{"formula": "an O vacancy holding one H in amorphous Sn-Zn oxide (Sn:Zn = 1:1)", "xc": "HSE06 (relaxed in HSE06)", "remark": "a learned potential made the glass; not checked against measurements; the RPA puts such levels lower in energy; some of its traps are shallow in r2SCAN, and may ionise in a larger cell", "std. dev. of the charge-state transition level ε(+1/-1) over sites [eV]": 0.36, "std. dev. of ε(+1/-1) across sites, each charge state taken after any hop to lower energy [eV]": 0.23}
{"formula": "an O vacancy in amorphous In-Ga-Zn oxide (In:Ga:Zn = 2:1:1)", "xc": "HSE06 (relaxed in HSE06)", "remark": "a learned potential made the glass; not checked against measurements; the RPA puts such levels lower in energy; some of its traps are shallow in r2SCAN, and may ionise in a larger cell", "std. dev. of ε(+2/0) across sites, each charge state taken after any hop to lower energy [eV]": 0.29}
{"formula": "an O vacancy in amorphous In-Sn-Zn oxide (In:Sn:Zn = 3:1:2)", "xc": "r2SCAN", "remark": "a learned potential made the glass; not checked against measurements; the RPA puts such levels lower in energy; some of its traps are shallow in r2SCAN, and may ionise in a larger cell; leaves out sites that trap nothing; at some sites another trap is over 1 eV lower", "std. dev. of the charge-state transition level ε(+2/0) over sites [eV]": 0.24, "std. dev. of ε(+2/0) across sites, each charge state taken after any hop to lower energy [eV]": 0.27, "site-to-site spread (SD) of the +2/0 CTL, both charge states held at one site [eV]": 0.24}
{"formula": "oxygen vacancy in amorphous In–Ge–O (In:Ge = 5:1)", "xc": "HSE06", "remark": "a learned potential made the glass; not checked against measurements; the RPA puts such levels lower in energy; some of its traps are shallow in r2SCAN, and may ionise in a larger cell; leaves out sites that trap nothing; at some sites another trap is over 1 eV lower", "std. dev. of the charge-state transition level ε(+2/0) over sites [eV]": 0.32, "std. dev. of ε(+2/0) across sites, each charge state taken after any hop to lower energy [eV]": 0.39, "site-to-site spread (SD) of the +2/0 CTL, both charge states held at one site [eV]": 0.34}